* PbZn(BO3)2(10-14) surface (space group R-3): r2SCAN+rVV10 semilocal ionization energy 7.69 eV, electron affinity E_ea calculated with a semilocal XC functional 5.82 eV
* Ca2ZnGa intermetallic (space group Pmc21): DFT-r2SCAN density ρ 3.39 g/cm^3, formation energy with respect to competing phases 23 meV/atom, cohesion energy 2.50 eV atom⁻¹, D(E_F) 0.64 per eV per atom